Simulation summary

According to HSE06, chalcopyrite ZnSiN$_2$ has a HSE06 bulk modulus of 217 GPa, an elastic shear modulus μ at the HSE06 level of 128 GPa and a HSE06 Young's modulus of 322 GPa. According to r2SCAN, the (0001) surface of MgHfS2 [P63/mmc] (remark: may be polar) has a specific surface energy of 1.25 J m⁻². According to r2SCAN, ZnTa2O6 [P-3] has an optical dielectric constant calculated with r2SCAN of 4.70. At the r2SCAN+U level, Ti$_4$NbSbO$_{13}$ [P2/m] shows an atomic volume of 12.8 A^3/atom. According to r2SCAN+rVV10, Ge$_4$Se$_3$S [P$\bar{1}$] has an atomic volume of 23.0 A^3/atom. At the r2SCAN+rVV10 level, tetragonal perovskite TiSnO$_3$ shows a ΔH$_f$ of -2.52 eV atom⁻¹. At the r2SCAN level, Hf$_3$HgB$_4$Bi [P3m1] shows a B$_0$ of 117 GPa. At the r2SCAN level, Al$_9$Si$_8$Te$_8$ [R$\bar{3}$m] shows a mass density of 3.59 g/cm³, a crystal binding energy relative to isolated atoms of 3.71 eV atom⁻¹ and an electronic density of states at the Fermi level N(E$_F$) of 0.196 per eV per atom.